Task: estimate the r2SCAN+rVV10 result for monoclinic GaCuTeSe [Cc].
Answer: energy separation between the two highest valence bands 0.02 eV

Task: estimate the r2SCAN+rVV10 result for orthorhombic Th2KSe6 [Immm].
Answer: ε1 at 633 nm 3.5 and imaginary relative permittivity (2nk) at 633 nm 1.8

Q: What does r2SCAN meta-GGA give for CoNi5 [P4/mmm]?
A: The reflectance at 450 nm is 69 %, the reflectance at 550 nm is 67 %, the reflectance at 633 nm is 68 % and the reflectance at 650 nm is 68 %.

Q: What does r2SCAN with spin–orbit coupling give for tetragonal MnAg3S4 [I-42m]?
A: The MAE density is 0.073 MJ/m³, the MCA energy is 0.078 meV per magnetic atom and the spin-only magnetisation is 0.13 T.

Task: estimate the r2SCAN+rVV10 result for YZrTe4 [P2/m].
Answer: single-crystal elastic constant C44 21.5 GPa, single-crystal elastic constant C55 7.8 GPa, single-crystal elastic constant C66 8.0 GPa, single-crystal elastic constant C15 -0.5 GPa, single-crystal elastic constant C25 -3.4 GPa and single-crystal elastic constant C35 2.5 GPa

Task: estimate the r2SCAN meta-GGA result for BiNpN [P4/nmm].
Answer: unsigned on-site spin magnetic moment (Np, w/ SOC) 2.67 Bohr magnetons, unsigned on-site spin magnetic moment (N, w/ SOC) 0.19 Bohr magnetons and net μ_spin (SOC) 3.14 μB per formula unit

Q: What does r2SCAN meta-GGA give for tetragonal W5P4 [I4/m]?
A: The average Bader charge of W is 0.69 e and the average Bader charge of P is -0.86 e.

Q: What does r2SCAN meta-GGA give for rhombohedral Ti2HfC [R-3m]?
A: The bare conduction-electron plasma energy Ep is 3.39 eV, the minimum unscreened ħω_p over polarizations is 3.30 eV, the ħω of the lowest plasmon is 16.80 eV, the solar absorptance of an opaque sample is 47 %, the T_lum (film thickness 10 nm) is 35 % and the hyperbolic window width is 0.00 eV.

Task: estimate the r2SCAN+rVV10 result for orthorhombic Sn2CaO3 [Pnma].
Answer: B/G ratio 1.69, longitudinal sound velocity vL 3.40 km/s, speed of sound (transverse waves) 1.96 km/s, average speed of sound 2.17 km/s, characteristic Debye temperature Θ 247 K and minimum lattice contribution to the thermal conductivity 0.59 W/(m K)

Task: estimate the r2SCAN+rVV10 result for C20H34N2NiO10 [P-1].
Answer: net magnetic moment μ 0.03 μ_B/atom

Task: estimate the r2SCAN+rVV10 result for Ca2NiGa [R3m].
Answer: reflectance at 450 nm 56 %, reflectance at 550 nm 57 %, reflectance at 633 nm 58 % and reflectance at 650 nm 59 %

Q: What does r2SCAN+U give for CaV2O(PO4)2 [Pnma]?
A: The occupation n_3d per V atom is 3.1, the barycentre of the filled part of the V 3d band referenced to the valence band edge Ev is -2.59 eV, the occupation n_3p per P atom is 1.0, the barycentre of the filled part of the P 3p band referenced to the valence band edge Ev is -7.36 eV, the occupation n_2p per O atom is 5.1 and the barycentre of the filled part of the O 2p band referenced to the valence band edge Ev is -4.99 eV.

Task: estimate the r2SCAN+U result for CrTiIrO6 [P42nm].
Answer: average Bader charge of Cr 1.97 e, average Bader charge of Ti 2.41 e, average Bader charge of Ir 2.06 e and average Bader charge of O -1.07 e

Task: estimate the r2SCAN+rVV10 result for monoclinic SnAuTlTe2 [P2/c].
Answer: Tl-site Vzz 3.74 ×10²¹ V/m², asymmetry parameter of the electric field gradient at Tl 0.69, Sn-site Vzz 14.2 ×10²¹ V/m², asymmetry parameter of the electric field gradient at Sn 0.29, Te-site Vzz -31.4 ×10²¹ V/m² and asymmetry parameter of the electric field gradient at Te 0.61

Q: What does HSE06 hybrid DFT give for Li2(OH)I [Pnma]?
A: The theoretical Eg is 5.45 eV.

Q: What does r2SCAN meta-GGA give for tetragonal Sn5Ga3F19 [I4cm]?
A: The occupation n_5p per Sn atom is 0.7, the barycentre of the filled part of the Sn 5p band referenced to the valence band edge Ev is -4.00 eV, the occupation n_2p per F atom is 5.6 and the barycentre of the filled part of the F 2p band referenced to the valence band edge Ev is -4.15 eV.

Task: estimate the r2SCAN meta-GGA result for cubic AlGaMo6 [Pm-3].
Answer: ε1 at 633 nm 5.0 and imaginary relative permittivity (2nk) at 633 nm 31

Q: What does r2SCAN+U give for SrCrSn(PO4)3 [R-3]?
A: The electron DOS mass mde is 4.3 m_0, the effective density of states in the conduction band at room temperature is 2.3e+20 cm^-3, the energy separation to the next conduction band of the same spin is 0.13 eV, the mh* (DOS) is 29 m_0, the hole effective density of states (Nv) at room temperature is 3.9e+21 cm^-3 and the energy separation to the next valence band of the same spin is 0.00 eV.

Task: estimate the r2SCAN meta-GGA result for orthorhombic Al3GaCo4 [Pmmm].
Answer: reflectance at 450 nm 40 %, reflectance at 550 nm 50 %, reflectance at 633 nm 53 % and reflectance at 650 nm 53 %

Task: estimate the r2SCAN+rVV10 result for AgSnSbTe3 [P21/m].
Answer: electron band mass 0.28 m_0

Q: What does r2SCAN+U give for monoclinic MnCoP4O12 [C2/c]?
A: The single-crystal elastic constant C44 is 56.3 GPa, the single-crystal elastic constant C55 is 34.0 GPa, the single-crystal elastic constant C66 is 35.6 GPa, the single-crystal elastic constant C15 is 2.3 GPa, the single-crystal elastic constant C25 is -5.2 GPa and the single-crystal elastic constant C35 is 1.1 GPa.

Task: estimate the r2SCAN meta-GGA result for rhombohedral Al2Pt4MgY [R-3m].
Answer: closest Mg–Pt contact distance 2.54 Å, closest Pt–Al contact distance 2.56 Å and closest Y–Pt contact distance 3.01 Å

Q: What does r2SCAN meta-GGA give for orthorhombic Co2Si [Pbcm]?
A: The net magnetic moment μ is 0.00 μ_B/atom.

Q: What does r2SCAN+rVV10 give for monoclinic IrPt2O6 [C2/m]?
A: The elastic shear modulus is 55.2 GPa, the Young modulus is 139 GPa, the Poisson's ratio ν is 0.26, the crystal density is 10.7 g/cm³, the bulk modulus is 55.3 GPa and the A^U is 7.8.